Simulation summary

At the MACE-MPA-0 (machine-learned potential) level, neutral N_i in WMoRu6 (P-6m2, hexagonal) (24 atoms per supercell, pure elements as reference) shows a formation enthalpy of 0.8 eV.
According to PET-OMat-S (machine-learned potential), a neutral Ta-on-Al antisite in Sc2Ta2Al3 (Cmmm) (28-atom cell, from the pure elements) has a formation enthalpy of 1.5 eV.
At the DFT-r2SCAN level, a neutral Sn-on-Si antisite (site 1 of 2) in SnGeSi2O8 (Cmm2) (24-atom cell, from the pure elements) (remark: doubtful: it includes the strain energy of another functional's geometry) shows a formation enthalpy of 4.0 eV.
At the DFT-PBEsol level, a neutral C interstitial in TaC (P63mc) (36-atom cell, Ta-rich) shows a formation enthalpy of 1.6 eV.
According to PET-OMAD-S (machine-learned potential), neutral V_Hg in ZnHgSTe (P3m1, trigonal) (36 atoms per supercell, pure elements as reference) has a formation enthalpy of 1.8 eV.
According to DFT-r2SCAN, neutral Sb_Co in CoSbS (P213, cubic) (24 atoms per supercell, pure elements as reference) has a formation enthalpy of 3.2 eV.
At the DFT-PBE level, neutral H_i in MgZnO2 (P3m1, trigonal) (36 atoms per supercell, pure elements as reference) shows a formation enthalpy of 1.6 eV.
At the RPBE level, neutral Ti_i in TiSiC2 (R3m, rhombohedral) (28 atoms per supercell, pure elements as reference) (remark: doubtful: it includes the strain energy of another functional's geometry) shows a formation enthalpy of 1.9 eV.
According to DFT-r2SCAN, a neutral Ge vacancy (next to 2 Ge and 2 Si) in Si3Ge2Sn (Imm2) (30-atom cell, from the pure elements) (remark: doubtful: it includes the strain energy of another functional's geometry) has a formation enthalpy of 2.1 eV.
According to r²SCAN+D4, a neutral Ga-on-Al antisite in Ga2AlSb3 (Cm) (30-atom cell, from the pure elements) (remark: doubtful: it includes the strain energy of another functional's geometry) has a formation enthalpy of 0.0 eV.
At the DFT-PBEsol level, a neutral W vacancy in W3Re (Pm-3n) (32-atom cell, Re-rich) shows a formation enthalpy of 3.0 eV.
At the PET-OMat-S (machine-learned potential) level, a neutral Cu vacancy in CuAl2 (Cmmm) (36-atom cell, Cu-rich) shows a formation enthalpy of 0.6 eV.